Ge_Te in zinc telluride was studied in DFT-HSE06, where its r_min(Ge–Zn), charge state q = +1 equals 2.44 Å, its off-center distance of the Ge dopant, charge state +1 equals 0.55 Å, its r_min(Ge–Zn), charge state q = 0 equals 2.40 Å, its off-center distance of the Ge dopant, charge state 0 equals 0.25 Å, its r_min(Ge–Zn), charge state q = -1 equals 2.38 Å and its off-center distance of the Ge dopant, charge state -1 equals 0.10 Å.
Ge_Se in zinc selenide was studied in DD-RSH-CAM, where its r_min(Ge–Zn), charge state q = -2 equals 2.33 Å and its off-center distance of the Ge dopant, charge state -2 equals 0.05 Å.